A Pb substitutional on Al (next to 4 Ag and 8 Al) in Al<sub>3</sub>Ag (space group Cmmm, orthorhombic) (1/24 substitution) was studied in PBEsol, where its density of states N(E) averaged over approximately E<sub>F</sub> ± 0.4 eV equals 0.350 states/eV per atom.

A neutral Hf interstitial in Zr<sub>2</sub>Hf<sub>2</sub>CN<sub>2</sub> (space group R3m, rhombohedral) (28-site supercell) was studied in WC, where its density of states N(E) averaged over approximately E<sub>F</sub> ± 0.4 eV equals 0.352 states/eV per atom.

Within PBE, a Zn substitutional on Ni in NiPtGe (space group I-4m2, tetragonal) (12.5% Zn substitution) is found to have a density of states N(E) averaged over approximately E<sub>F</sub> ± 0.4 eV of 0.382 states/eV per atom.

A Sb substitutional on P in FeLiP (space group P4/nmm, tetragonal) (1/8 substitution) was studied in SCAN (remark: doubtful), where its density of states N(E) averaged over approximately E<sub>F</sub> ± 0.4 eV equals 0.480 states/eV per atom.

LaZnPt4 (space group Cmmm) was studied in PBE, where its density of states N(E) averaged over approximately E<sub>F</sub> ± 0.4 eV equals 0.402 states/eV per atom.

TiZrSi<sub>2</sub> (space group Pmc2<sub>1</sub>, orthorhombic) was studied in PBE, where its density of states N(E) averaged over approximately E<sub>F</sub> ± 0.4 eV equals 0.366 states/eV per atom.

Within r2SCAN, a S substitutional on C (next to 6 Mo) in Mo<sub>3</sub>WC<sub>4</sub> (space group P6<sub>3</sub>/mmc, hexagonal) (1/16 substitution) is found to have a density of states N(E) averaged over approximately E<sub>F</sub> ± 0.4 eV of 0.311 states/eV per atom.

Within PBE, a neutral Si vacancy defect in tetragonal tungsten silicide (27-site supercell) is found to have a density of states N(E) averaged over approximately E<sub>F</sub> ± 0.4 eV of 0.324 states/eV per atom.

RuSnBa<sub>2</sub>O<sub>6</sub> (space group P4/mmm, tetragonal) was studied in r2SCAN, where its density of states N(E) averaged over approximately E<sub>F</sub> ± 0.4 eV equals 0.198 states/eV per atom, its spin polarization P close to the Fermi level equals -67.52 % and its maximum local spin moment equals 1.430 μ_B.

Within PBE, neutral Pd on the P site in Pd<sub>2</sub>BaPAs (space group P4/mmm, tetragonal) (30-site supercell) (remark: doubtful) is found to have a density of states N(E) averaged over approximately E<sub>F</sub> ± 0.4 eV of 0.490 states/eV per atom.

Hf5N5O2 (space group C2/m) was studied in rev-vdW-DF2, where its density of states N(E) averaged over approximately E<sub>F</sub> ± 0.4 eV equals 0.113 states/eV per atom.

AlCuRhNi (space group Pmm2, orthorhombic) was studied in r2SCAN, where its density of states N(E) averaged over approximately E<sub>F</sub> ± 0.4 eV equals 0.744 states/eV per atom.